Computed values

Formula; Case; Theory; Remark; Result
bare TiN(100); reaction MoO2(acac)2 → MoO2(acac)* + acac* (MoO2(acac)2 = bis(acetylacetonato)dioxomolybdenum), 1.78 nm² cell; optB88-vdW//r²SCAN+rVV10; "r2SCAN+rVV10 missed its lab check on barriers; a higher saddle may lie on the way; the saddle may be that of another motion"; ΔE_TS (vs. separated reactants) -4.14 eV
bare W(110); "HfCl4 adsorbed on a full inhibitor layer of phenylphosphonic acid (bound by PhPO3H2 → PC6H6O3* + ½ H2; 2.0 per nm²), less one molecule per cell,, 1.48 nm² cell, gas at 10 Pa"; transition-state theory on optB88-vdW//r²SCAN+rVV10; "not checked against measurements; with estimated vibrations"; log10 θ_eq of the intact molecule at 250 °C, neglecting reactions 0.0
OH-covered wurtzite CoO(0001) (5.7 bridging OH/nm²) as a model for the native oxide on Co; "reaction MoO2Cl2 → MoO2Cl* + Cl* at a full inhibitor layer of aniline (bound by aniline + OH* → C6H6N* + H2O; 3.6 per nm²), less one molecule per cell,, lateral cell area: 1.40 nm²"; rev-vdW-DF2//r²SCAN+rVV10; "not checked against measurements; other bonds change too; this method nearly closes the oxide's gap"; reaction energy with the products still adsorbed, referenced to the separated reactants -2.74 eV
clean (111) facet of Cu; "dicarbonyl(cyclopentadienyl)cobalt adsorbed on a full inhibitor layer of butanethiol (bound by BuSH → C4H9S* + ½ H2; 6.1 per nm²), lateral cell area: 1.48 nm²"; r²SCAN+rVV10; not checked against measurements; energy change on adsorption of the intact molecule (negative if bound) -0.37 eV
bare Ru(0001); "reaction C4H7O2* + H2 → nPrCOOH + H* at a full inhibitor layer of butanoic acid (bound by nPrCOOH → C4H7O2* + ½ H2; 6.3 per nm²), 1.57 nm² cell, gas at 10 Pa"; transition-state theory on r²SCAN+rVV10; this method missed its lab check on layers' densities and losses; "250 °C desorption rate constant of the gaseous product, as log10(k/s⁻¹) 6.6; log10 of the reactive uptake coefficient at 250 °C -12.1"
clean NiSi(010) (Pnma setting, b the shortest axis); tetrakis(dimethylamido)hafnium adsorbed, lateral cell area: 1.13 nm²; rev-vdW-DF2//r²SCAN+rVV10; "not checked against measurements; crowded by its periodic images; the slab has a lower form"; energy change on adsorption of the intact molecule (negative if bound) -3.04 eV
amorphous MoO3 with 4.1 OH per nm² (a model of molybdenum's native oxide) versus amorphous SiO2 with 4.1 OH per nm²; initial uptake of dimethylbis(methylcyclopentadienyl)hafnium with no inhibitor, precursor at 10 Pa; transition-state theory on HSE06-D3(BJ)//r²SCAN+rVV10 (no better than guessing on published processes); "r2SCAN+rVV10 missed its lab check on sticking probabilities; first steps on ideal surfaces, not a film's selectivity; one patch of a glass that a learned potential made; the slab has a lower form; this approach missed its lab check on selectivity; uptake on oxidised Mo is rough"; "log10(rate on oxidised Mo / rate on SiO2) at 150 °C -1.1; log10(rate on oxidised Mo / rate on SiO2) at 250 °C -1.0; log10(rate on oxidised Mo / rate on SiO2) at 350 °C -0.8"
Si(100)-(2×1), with one NH2 and one H on each dimer, and every NH2 on the same side of the row; "reaction Si-H* + MoCl5 → Si-Cl* + MoHCl4 at a full inhibitor layer of butanethiol (bound by BuSH + NH2* → C4H9S* + NH3; 3.4 per nm²), less one molecule per cell,, 1.18 nm² cell, gas at 10 Pa"; transition-state theory on r²SCAN+rVV10; "not checked against measurements; an electron may have moved between the precursor and the surface; with estimated vibrations"; "log10(r_net / s⁻¹) per site at 250 °C, competing reactions neglected 0.9; log10(r_net / s⁻¹) per site at 400 °C, competing reactions neglected 0.6; log10(r_net / s⁻¹) per site at 550 °C, competing reactions neglected 0.4"
HfO2(-111) (monoclinic, hydroxylated, terminal OH 2.3/nm², bridging OH 2.3/nm²); "reaction O-H* + MoO2Cl2 → O-MoO2Cl* + HCl at a full inhibitor layer of butanethiol (bound by BuSH + OH* → C4H9S* + H2O; 3.8 per nm²), less one molecule per cell,, lateral cell area: 1.31 nm²"; r²SCAN+rVV10; "not checked against measurements; from a constrained structure, not a true saddle"; "ΔE_TS (vs. separated reactants) -0.91 eV; activation barrier from the adsorbed state 1.09 eV; ΔE‡ shift of the TS level by the inhibitor (inhibited − uninhibited, best site on each) 1.10 eV"
a-MoO3 surface (4.1 OH nm⁻²) representing the native oxide of molybdenum; "reaction MoCl5 → MoCl4* + Cl* at a full inhibitor layer of (dimethylamino)trimethylsilane (bound by SiMe3(NMe2) + H* → SiC3H9* + C2H7N; 2.7 per nm²), 1.46 nm² surface unit cell, gas-phase pressure of 10 Pa"; transition-state theory on rev-vdW-DF2//r²SCAN+rVV10; "not checked against measurements; from a constrained structure, not a true saddle; may be too low, as electrons probably enter the slab's coarsely sampled conduction band; one patch of a glass that a learned potential made; with estimated vibrations"; log10 of the forward rate constant from the adsorbed state (s⁻¹) at 400 °C 5.6
amorphous SiO2 with 4.1 OH/nm²; reaction Co(CO)3(NO) → Co(CO)2(NO)* + CO, 1.45 nm² surface unit cell, gas-phase pressure of 10 Pa; transition-state theory on r²SCAN+rVV10; "this method missed its lab check on sticking probabilities; one patch of a glass that a learned potential made; the slab has a lower form"; "k_B T² d ln k/dT for the reaction from the adsorbed state at 250 °C 1.56 eV; lg(A/s⁻¹) for the forward reaction of the adsorbed reactant, T = 250 °C 14.4; log10 of the forward rate constant from the adsorbed state (s⁻¹) at 250 °C -0.7; common logarithm of the rate coefficient for the reverse process (per second) at 250 °C 10.5; log10 of the reactive uptake coefficient at 250 °C -12.6"
hydroxylated (0001) surface of wurtzite ZnO with 5.6 bridging OH groups per nm²; reaction O-H* + HfCp(NMe2)3 → O-Hf(C5H5)(NMe2)2* + HNMe2 (HfCp(NMe2)3 = (cyclopentadienyl)tris(dimethylamido)hafnium), 1.08 nm² surface unit cell, gas-phase pressure of 10 Pa; transition-state theory on HSE06-D3(BJ)//r²SCAN+rVV10; "r2SCAN+rVV10 missed its lab check on sticking probabilities; a lower path may exist; a lower, reacted state exists; includes a rearrangement of the surface; other bonds change too; the adsorbed molecule has a nearly broken bond; the polar slab has an unscreened field"; "k_B T² d ln k/dT for the reaction from the adsorbed state at 250 °C 0.07 eV; log10 of the forward rate constant from the adsorbed state (s⁻¹) at 250 °C 11.9"
bare cubic TaN(100), distorted; aniline adsorbed, 1.54 nm² cell; transition-state theory on r²SCAN+rVV10; "not checked against measurements; a structure isn't fully relaxed; the ideal slab's distortion is peculiar to this cell"; "activation energy for molecular desorption from the Arrhenius equation at 250 °C 2.35 eV; log10 of the pre-exponential factor for molecular desorption in s⁻¹ at 250 °C 19.1; log10[k_des,mol (s⁻¹)] at 150 °C -9.0; log10[k_des,mol (s⁻¹)] at 250 °C -3.6; log10[k_des,mol (s⁻¹)] at 350 °C 0.0; log10[k_des,mol (s⁻¹)] at 450 °C 2.6"
bare Mo(110); "reaction InCp → C5H4In* + H* (by C-H scission; InCp = (cyclopentadienyl)indium) at a full inhibitor layer of butanethiol (bound by BuSH → C4H9S* + ½ H2; 5.9 per nm²), 1.54 nm² cell, gas at 10 Pa"; transition-state theory on rev-vdW-DF2//r²SCAN+rVV10; "not checked against measurements; from a constrained structure, not a true saddle; the inhibitors move aside, over an unknown barrier; the top may be a constrained point on the way into the layer; with estimated vibrations"; log10 of the forward rate constant from the adsorbed state (s⁻¹) at 250 °C -19.0
clean (0001) facet of Co; "reaction [C4H7O]* + Ru(tmm)(CO)3 → [C4H7O]Ru(tmm)(CO)2* + CO (Ru(tmm)(CO)3 = tricarbonyl(trimethylenemethane)ruthenium) at a full inhibitor layer of butanal (bound by butanal → C4H7O* + ½ H2; 6.1 per nm²), 1.47 nm² surface unit cell, gas-phase pressure of 10 Pa"; transition-state theory on optB88-vdW//r²SCAN+rVV10; "not checked against measurements; from a constrained structure, not a true saddle; with estimated vibrations"; log10 of the forward rate constant from the adsorbed state (s⁻¹) at 250 °C -46.8
Si0.5Ge0.5(100) with Si–Ge dimers each carrying OH on the Si and H on the Ge, the OH alternating sides along the row; reaction Ge-H* + Ru(EtCp)2 → Ge-Ru(EtCp)* + EtCpH (Ru(EtCp)2 = bis(ethylcyclopentadienyl)ruthenium), lateral cell area: 1.22 nm²; optB88-vdW//r²SCAN+rVV10; "r2SCAN+rVV10 missed its lab check on barriers; a lower path may exist; crowded by its periodic images; one random arrangement of the alloy"; "activation barrier from the adsorbed state 1.87 eV; ΔE_TS (vs. separated reactants) 0.72 eV"
H-terminated Ge(100)-(2×1), one H per surface dimer atom; reaction Ge-H* + MoOCl4 → Ge-MoOCl3* + HCl, 1.28 nm² surface unit cell, gas-phase pressure of 10 Pa; transition-state theory on HSE06-D3(BJ)//r²SCAN+rVV10; "r2SCAN+rVV10 missed its lab check on sticking probabilities; an electron probably moves on adsorption; its electronic state is in doubt; the path was followed in a higher electronic state; with estimated vibrations"; log10 of the forward rate constant from the adsorbed state (s⁻¹) at 250 °C 3.9
amorphous Al2O3 with 7.2 OH/nm²; "reaction O-H* + MoF6 → O-MoF5* + HF at a full inhibitor layer of (dimethylamino)trimethylsilane (bound by SiMe3(NMe2) + H* → SiC3H9* + C2H7N; 2.7 per nm²), less one molecule per cell,, lateral cell area: 1.11 nm²"; rev-vdW-DF2//r²SCAN+rVV10; "not checked against measurements; one patch of a glass that a learned potential made; the slab has a lower form"; ΔE‡ shift of the TS level by the inhibitor (inhibited − uninhibited, best site on each) 0.29 eV
a-Si3N4 slab terminated by NH2 (4.3 nm⁻²) and NH (4.3 nm⁻²); "reaction [C9H21NO3Si]H* + Ru(EtCp)2 → [C9H21NO3Si]Ru(EtCp)* + EtCpH (Ru(EtCp)2 = bis(ethylcyclopentadienyl)ruthenium) at a full inhibitor layer of (3-aminopropyl)triethoxysilane (bound by APTES → SiC9H22NO3* + H*; 1.7 per nm²), 1.16 nm² surface unit cell, gas-phase pressure of 10 Pa"; transition-state theory on optB88-vdW//r²SCAN+rVV10; "not checked against measurements; a spectator ligand has slipped on or left its metal; an unconfirmed saddle; its edge-sharing tetrahedra may be unusually reactive; one patch of a glass that a learned potential made; the reference layer relaxed to a lower form; the slab has a lower form; with estimated vibrations"; log10 of the forward rate constant from the adsorbed state (s⁻¹) at 250 °C -19.7
AlN(0001), with NH2 on three in four of the top Al atoms and NH3 on the rest, carrying the product of N-H* + MoCp2H2 → N-MoH2(C5H5)* + CpH; H2 adsorbed, lateral cell area: 1.00 nm²; HSE06-D3(BJ)//r²SCAN+rVV10; "not checked against measurements; the polar slab has an unscreened field; the precursor's own reaction is doubtful"; energy change on adsorption of the intact molecule (negative if bound) -0.10 eV
amorphous WO3 with 4.1 OH per nm² (a model of tungsten's native oxide); "reaction C5H13O3Si* + H* → C5H14O3Si at a full inhibitor layer of trimethoxy(propyl)silane (bound by Si(nPr)(OMe)3 + H* → SiC5H13O2* + CH4O; 2.0 per nm²), 1.46 nm² cell"; ωB97M-V//r²SCAN+rVV10; "r2SCAN+rVV10 missed its lab check on layers' densities and losses; one patch of a glass that a learned potential made; the reference surface relaxed to a lower form"; "activation energy barrier 2.14 eV; reaction energy before product desorption 0.78 eV"
non-crystalline RuO2 skin on Ru(0001) carrying 3.8 OH groups per nm² (native oxide of ruthenium, modelled); "HfCl4 adsorbed on a full inhibitor layer of butanethiol (bound by BuSH + OH* → C4H9S* + H2O; 3.8 per nm²), less one molecule per cell,, lateral cell area: 1.57 nm²"; rev-vdW-DF2//r²SCAN+rVV10; "not checked against measurements; includes a rearrangement of the surface; its electronic state is in doubt; one patch of a glass that a learned potential made; the reference layer relaxed to a lower form"; energy change on adsorption of the intact molecule (negative if bound) -1.41 eV
rutile SnO2(110) terminated by 4.7 terminal and 4.7 bridging OH groups per nm²; "tricarbonyl(trimethylenemethane)ruthenium adsorbed on a full inhibitor layer of (dimethylamino)trimethylsilane (bound by SiMe3(NMe2) + H* → SiC3H9* + C2H7N; 2.3 per nm²), less one molecule per cell,, 1.29 nm² surface unit cell, gas-phase pressure of 10 Pa"; transition-state theory on HSE06-D3(BJ)//r²SCAN+rVV10; "not checked against measurements; sensitive to the slab's thickness; with estimated vibrations"; log10 θ_eq of the intact molecule at 250 °C, neglecting reactions -7.2